1. CuAg3Sn2S4Se2 (No. 1): r²SCAN volume 24.3 Å³/atom